We ran MACE-MPA-0 (machine-learned potential) on Co5Pt6Ni [Immm] and found that its volume is 13.5 Å³ per atom.